DFT results

We ran spin-polarized r2SCAN+rVV10 on geometries relaxed without spin on a shorted ferroelectric capacitor with P4mm PbZr0.5Ti0.5O3(001) meeting the terminal Co plane of CoAl(001) at both interfaces (17 cation planes thick, ending in (Zr,Ti)O2, ordered alloy, CsCl-type CoAl strained to fit the film, abrupt single-domain model) (remark: the same calculation in r2SCAN+rVV10 missed its lab check; sensitive to spin; a band edge is near the Fermi level in r2SCAN+rVV10, so carriers may spill into the film; includes any change in the interface's bonding) and found that its change in the electron barrier on polarization switching (pointing away from the electrode minus toward it) is 0.86 eV.
When a wurtzite-phase Al0.67Sc0.33N (0001) layer between two grounded Ti-terminated TiN (111) contacts (8 cation planes thick, ordered alloy with zigzag chains of the rarer cation, rock-salt TiN strained to fit the film, single domain, with Y in place of all the outermost cations at its top interface, at the bottom electrode) is calculated with TASK on r2SCAN+rVV10 geometries (remark: the same calculation in r2SCAN+rVV10 missed its lab check; the electrode is strained by up to 5.6%; an interface reacted; carriers spilled into the film in r2SCAN+rVV10, so barriers and fields reflect a pinned band edge, not the interface; includes any change in the interface's bonding), the change in the electron barrier on polarization switching (pointing away from the electrode minus toward it) is -1.23 eV.
When a ferroelectric Pca2_1 Hf0.5Zr0.5O2(001) film sandwiched between W(110) electrodes under short-circuit conditions (8 cation planes thick, ordered alloy, bcc W strained to fit the film, abrupt single-domain model, polarization counted from cubic fluorite, with Nb in place of the metal of the electrode's first plane at its top interface, at the top electrode) is calculated with PBEsol with a finer k-mesh on r2SCAN+rVV10 geometries (remark: the same calculation in r2SCAN+rVV10 missed its lab check; includes any change in the interface's bonding), the change in the electron barrier on polarization switching (pointing away from the electrode minus toward it) is -0.06 eV.
When a polar tetragonal (P4mm) BaTiO3(001) slab between the (001) faces of two short-circuited platinum electrodes (17 cation planes thick, ending in BaO, fcc Pt strained to fit the film, abrupt single-domain model, with Sr in place of all the outermost cations at its top interface, at the bottom electrode) is calculated with LDA on r2SCAN+rVV10 geometries (remark: the same calculation in r2SCAN+rVV10 missed its lab check; includes any change in the interface's bonding), the change in the electron barrier on polarization switching (pointing away from the electrode minus toward it) is -0.37 eV.
When a polar tetragonal (P4mm) PbZr0.5Ti0.5O3(001) slab between the (001) faces of two short-circuited iridium electrodes (17 cation planes thick, ending in PbO, ordered alloy, fcc Ir strained to fit the film, abrupt single-domain model) is calculated with RPBE on r2SCAN+rVV10 geometries (remark: the same calculation in r2SCAN+rVV10 missed its lab check; includes any change in the interface's bonding), the change in the electron barrier on polarization switching (pointing away from the electrode minus toward it) is -0.07 eV.
We ran PBEsol with a finer k-mesh on r2SCAN+rVV10 geometries on the ZrB2(0001)/w-Ga0.67Sc0.33N(0001)/ZrB2(0001) junction in short circuit with Zr termination of both electrodes (t = 8 cation planes, ordered alloy with the scarcer cation in zigzag chains, ZrB2 (AlB2 structure) with in-plane lattice set to the film's, uniformly polarized) (remark: the same calculation in r2SCAN+rVV10 missed its lab check; an interface reacted; carriers spilled into the film in r2SCAN+rVV10, so barriers and fields reflect a pinned band edge, not the interface; includes any change in the interface's bonding) and found that its change in the electron barrier on polarization switching (pointing away from the electrode minus toward it) is -1.60 eV.
We ran PBEsol on r2SCAN+rVV10 geometries on the TiN/o-Hf0.5Zr0.5O2/TiN stack in short circuit ((001)-oriented Pca2_1 film, Ti-terminated (111) electrodes) (8 cation planes thick, ordered alloy, rock-salt TiN strained to fit the film, abrupt single-domain model, polarization counted from cubic fluorite, with 1/2 H added for each outermost cation at its top interface, at the bottom electrode) (remark: the same calculation in r2SCAN+rVV10 missed its lab check; includes any change in the interface's bonding) and found that its change in the electron barrier on polarization switching (pointing away from the electrode minus toward it) is 0.50 eV.
We ran RPBE on r2SCAN+rVV10 geometries on the NbN/o-Hf0.5Zr0.5O2/NbN stack in short circuit ((001)-oriented Pca2_1 film, Nb-terminated (111) electrodes) (ordered alloy, 8 cation layers thick, NbN (NaCl structure) strained to the film's in-plane lattice, single-domain state, abrupt interfaces, polarization zero at cubic fluorite) (remark: the same calculation in r2SCAN+rVV10 missed its lab check; an electrode reconstructed; a band edge may be pinned at the Fermi level; electrons in the film probably pin an interface's barrier; includes any change in the interface's bonding) and found that its change in the electron barrier on polarization switching (pointing away from the electrode minus toward it) is 0.49 eV.